With HSE06, we obtain for ScIn2AlO6 (R3) a calculated largest Eg near the Fermi energy of 4.504 eV and a calculated gap between the highest occupied and lowest unoccupied levels of 4.504 eV. Calculations on a Br atom occupying a Se lattice site (next to 3 Zr) in trigonal ordered Hf0.5Zr0.5Se2 (P-3m1) (under +1.5% of biaxial strain in the (0001) plane, 6.25% Br) with HSE06 yield a calculated largest Eg near the Fermi energy of 0.823 eV and a calculated gap between the highest occupied and lowest unoccupied levels of 0.000 eV.